DFT results

Calculations on HfWO5 (I4mm, No. 107) (at p = 8 GPa) with DFT (PBE) yield a lattice parameter a of 5.299 Å, a unit cell dimension c of 9.166 Å, a ρ of 5.708 g/cc, a mean NN distance of 1.849 Å and an average nearest-neighbor distance at the 5-coordinate Hf site of 1.978 Å.

With r2SCAN meta-GGA, we obtain for Ti4NbN5 (R-3m, No. 166) a V/N of 10 Å^3/atom.

Calculations on CSiO4 (F-43m, No. 216) with DFT (PBEsol) (remark: doubtful) yield a hole effective mass (harmonic mean over directions) of 1.411 m₀.

With HSE06@PBE, we obtain for AlB5N6 (P-62m) a theoretical energy gap of 5.2 eV.

With DFT (PBEsol), we obtain for C5Si (P3m1) (+0.75% biaxial strain in the (0001) plane) a static εr of 8.

Calculations on Rb2NaMnF6 (I4/mmm, No. 139) with r2SCAN meta-GGA yield a largest on-site spin moment of 3.730 Bohr magnetons.

With PET-MAD-S 1.6 (machine-learned potential), we obtain for ordered Sn0.125Si0.375Ge0.5 (P-4m2, No. 115) (+1.6% uniaxial strain parallel to [001]) a V/N of 23 Å^3/atom.

Calculations on hexagonal FeTe (P63/mmc) (+1% uniaxial strain along [0001]) with DFT (PBEsol) yield a mean transverse strain ε_trans of -0.321 %.